{"formula": "spinel Y2CdS4", "sg": "Fd-3m", "case": "+3% biaxial strain in the (001) plane, other dimensions held", "xc": "PBE0", "calculated smallest direct gap [eV]": 2.830}